MgAgP in F-43m, (110) surface, 10.7 Å film by r2SCAN → electron affinity 3.9 eV
NiFeSr2O6 in Fm-3m, cubic by r2SCAN (remark: doubtful) → spin polarisation near the Fermi level -15.30 %
Sn2V in P6222, hexagonal, (0001) surface plane, 4.9 Å slab by MACE-MPA-0 (machine-learned potential) → surface energy 0.6 J/m²
Ga2BN3 in Imm2, neutral N vacancy (next to 1 B), 30-atom cell by TASK → net spin moment of the cell 1 μB, largest spin moment on one atom 0.258 μB
Th2NBiS in I-4m2, tetragonal by PBE0 → calculated band gap 0.9 eV
RhIrW2 in P4/mmm, tetragonal, (110) surface plane, 3.9 Å slab by HSE06 (remark: doubtful: it includes the strain energy of another functional's geometry) → surface energy 3.4 J/m²
Co5Hf in F-43m, cubic, nickel on the cobalt site (Ni_Co) (16-fold site), 1 out of 20 by PBEsol → lattice constant a 6.604 Å, mean distance from the doped site to its 16 nearest neighbours 2.766 Å, change in volume per atom 0.059 %
CrTi4Ge3 in I4/mcm, tetragonal, (101) surface plane, 4.4 Å slab by HSE06 → density of states within about 0.2 eV of the Fermi level 0.449 states/eV per atom